| formula | symmetry | case | theory | surface energy γ [J/m²] |
|---|---|---|---|---|
| Y3RhGa3Si2 | P-62m, no. 189 | (10-10) slab, 17.7 Å film | r2SCAN meta-GGA | 1.2 |